Calculated properties

Crystal & Space group & System & Theory & Result \\
\hline
Sn₂Se₃ (tin sesquiselenide) & R3̄m & neutral Sn vacancy (V_Sn), 35-atom simulation cell & HSE06+D3(BJ) & density of states within about 0.4 eV of the Fermi level 0.238 states/eV per atom \\
Mg₉Zr₃Zn₂Cu₂₂ & P31m & two widely spaced dopants & PET-MAD-S 1.6 (machine-learned potential) & interaction energy of the pair (negative for attraction) -0.004 eV \\